{"formula": "cubic Al1 Pt1", "sg": "No. 198", "case": "freestanding 0.98-nm-thick (100)-oriented thin film, 8 atomic layers, both surfaces Al/Pt-terminated and cut 0.92 Å above the next Al/Pt plane, T = 300 K, transport along the lower-conductivity in-plane <100> direction", "xc": "PBEsol + non-self-consistent spin-orbit coupling on rescaled r²SCAN geometries", "remark": "not checked against measurements", "ballistic conductance per unit width G/W [G₀/nm]": 4.68, "Sharvin conductance per unit area [×10¹⁵ S/m²]": 0.372, "ballistic conductance per unit area relative to bulk": 1.88, "(σ/τ)/(σ/τ)_bulk at equal constant τ": 1.62}
{"formula": "amorphous In-Ga oxide (In:Ga = 2:1)", "case": "O atom (of those within 4 Å) whose 1s level changes most at an O vacancy (charge +2)", "xc": "r²SCAN ΔSCF", "remark": "not checked against measurements; a learned potential made the glass; without the cell's charged background, about 0.2 eV higher per unit of positive charge; some sites aren't minima in HSE06; some sites include a lasting rearrangement of the glass", "O 1s BE shift vs. the defect-free film's O mean (average of 7 sites) [eV]": 0.60, "minimum ΔE_B(O 1s) over 7 sites, referenced to the mean for O in the defect-free film [eV]": 0.12, "highest O 1s core-level shift among 7 sites, relative to the mean O 1s binding energy of the defect-free film [eV]": 1.27}
{"formula": "InN", "sg": "P63mc", "case": "I1 stacking fault on (0001), with 2×10²⁰ free electrons per cm³", "xc": "HSE06 on r²SCAN geometries", "remark": "not checked against measurements", "planar fault energy [mJ/m²]": 48.3}
{"formula": "interstitial O in amorphous In-Ga-O with an In/Ga atomic ratio of 3/1", "case": "site hosting a peroxo group at defect charge 0, one O having In neighbors at 2.11 and 2.13 Å, its partner In at 2.12 Å and Ga at 2.14 Å", "xc": "HSE06 hybrid DFT", "remark": "a learned potential made the glass; not checked against measurements, and a related check on crystals missed; the RPA puts such levels lower in energy; one site in one model; includes a lasting rearrangement of the glass", "charge-state transition level (2-/0) under the CBM [eV]": 0.65}
{"formula": "AlMe2Cl adsorbed on Ge(100)-(2×1), with one H on each dimer atom", "case": "coverage 0.78 per nm², intact", "xc": "rev-vdW-DF2//r²SCAN+rVV10", "remark": "not checked against measurements; counts from the monomer, though the vapour can be largely dimers", "adsorbate binding energy E_b (more negative = stronger binding) [eV]": -0.60}
{"formula": "interstitial Mo in organosilicate glass (SiCOH) with a CH3/Si ratio of 2/3", "case": "in charge state +1, E_F = (E_VBM + E_CBM)/2, averaged over the most favourable site per cell", "xc": "r²SCAN+rVV10 on r²SCAN geometries", "remark": "not checked against measurements; the glass is a bond-switching model", "dissolution energy relative to bulk Mo [eV]": 4.23, "insertion energy relative to an isolated Mo atom [eV]": -1.75}
{"formula": "aq. HO₂⁻ oxidation of Ge(SiH₃)F₂-SiH₃ (Ge-Si bond, cluster model for SiGe)", "case": "with 3 extra water molecules treated explicitly, 1 mol L⁻¹ etchant, oxidation via a multistep mechanism", "xc": "ωB97M-V/SMD//B3LYP-D4", "remark": "this method missed its lab check", "electronic energy of the pre-reaction complex with respect to the separated reactants [kJ/mol]": -50.9, "electronic energy of intermediate 1 (adduct) referenced to the infinitely separated reactants [kJ/mol]": -98.4, "electronic energy of the second transition state relative to the separated reactants (Si-O forms, Ge-Si breaks and Ge-O breaks) [kJ/mol]": -47.1, "electronic energy of the second intermediate relative to the separated reactants (with the bond broken and nothing in its place) [kJ/mol]": -114.8, "electronic energy of the third transition state relative to the separated reactants (Ge-O forms and O-O breaks) [kJ/mol]": -62.7, "E_el(product complex) − E_el(separated reactants) [kJ/mol]": -575.5}
{"formula": "SiO₂(101) (α-cristobalite, single SiOH: 4.9 nm⁻²)", "case": "Hf atom (in C12H15HfO; bonded to O and 10 C, and to O of the surface) of the adsorbed product of the step O-Hf(MeCp)2(OMe)* + H2O → O-Hf(MeCp)2(OH)* + MeOH (earlier: Hf(MeCp)2Me(OMe) binds at O-H and loses Me as CH4), adsorption density 0.61 nm⁻²", "xc": "PBEsol ΔSCF on r²SCAN+rVV10 geometries", "remark": "its lab check passed, but had no case like this; its calibration, in a metal, may not carry over; the product may have lower forms; less sure for a transition metal in a compound", "binding energy E_b of the hafnium 4f7/2 level with respect to the vacuum level of the surface without adsorbates (calibrated to one measured line) [eV]": 21.67}
{"formula": "reaction TaI₅(gas) + 13/4 SiH₂I₂(gas) ⟶ TaSi₂(solid) + 5/4 SiI₄(gas) + 13/2 HI(gas)", "xc": "RPBE//rev-vdW-DF2", "remark": "this method missed its lab check, putting depositions too far uphill", "E_elec(products) − E_elec(reactants) [eV]": 2.89, "Δ_rG at 200 °C, p_i = 1 bar for every gas [eV]": 0.73, "Δ_rG at 300 °C, p_i = 1 bar for every gas [eV]": 0.34, "Δ_rG at 400 °C, p_i = 1 bar for every gas [eV]": -0.05}
{"formula": "amorphous Al₂O₃ surface with an OH density of 7.2 nm⁻²", "case": "Mo(CO)6 adsorbed on a full inhibitor layer of methanethiol (bound by MeSH + OH* → CH3S* + H2O; 4.5 per nm²), less one molecule per cell,, at a gas pressure of 10 Pa, in a 1.11 nm² simulation cell", "xc": "transition-state theory on rev-vdW-DF2//r²SCAN+rVV10", "remark": "not checked against measurements; one patch of a glass that a learned potential made; the slab has a lower form; with estimated vibrations", "log10 θ_eq of the intact molecule at 250 °C, neglecting reactions": -8.1}
{"formula": "wurtzite GaN with Be on 8.33% of the cation sites and Si on 8.33% of the cation sites", "case": "stress-free, one quasi-random Ga40Be4Si4N48 cell", "xc": "r²SCAN+rVV10", "crystal density [g/cc]": 5.777, "effective polar phonon frequency perpendicular to c [cm-1]": 567, "effective polar phonon frequency along the c axis [cm-1]": 536}
{"formula": "AlH₃F adsorbate on the Al/Ir-terminated IrAl(110) facet", "xc": "r²SCAN+rVV10//rev-vdW-DF2", "remark": "the same calculation in rev-vdW-DF2 missed its lab check", "formation energy E_f with respect to solid aluminum and gaseous HF and H₂ [eV]": -4.68}